First-principles data

compound  case  theory  remark  log10 of the uptake rate on Cu(111) over that on SiO2 (150 °C)  log10 of the uptake rate on Cu(111) over that on SiO2 (250 °C)  log10 of the uptake rate on Cu(111) over that on SiO2 (350 °C)
bare Cu(111) as against amorphous SiO2 with 4.1 × 10¹⁴ OH/cm²  initial uptake of (cyclopentadienyl)tris(dimethylamido)hafnium after the inhibitor bis(dimethylamino)dimethylsilane (100 Pa; a full layer wherever it stays), precursor partial pressure 10 Pa  transition-state theory on optB88-vdW//r2SCAN+rVV10 (no better than guessing on published processes)  r2SCAN+rVV10 missed its lab check on sticking probabilities; first steps on ideal surfaces, not a film's selectivity; one patch of a glass that a learned potential made; the slab has a lower form; this approach missed its lab check on selectivity; uptake on Cu(111) may be too high; uptake on SiO2 is rough  6.4  6.3  5.8